{"compound": "free-standing HfO₂ slab (parent phase: tetragonal P42/nmc, orientation: (101), cation layers: 6)", "system": "orientation given for a 3.6 × 3.6 × 5.2 Å bulk cell, uncapped, neodymium doping in the outermost cation plane, 2 Nd in place of Hf with 1 oxygen vacancy per 45 Å² cell", "method": "PBEsol on r²SCAN+rVV10 geometries", "remark": "the same calculation in r2SCAN+rVV10 missed its lab check; the doped film is only metastable; includes the doped film's leaving its phase with the dopants in the middle", "segregation energy from the film's middle (negative if favorable) [eV per Nd]": -0.398}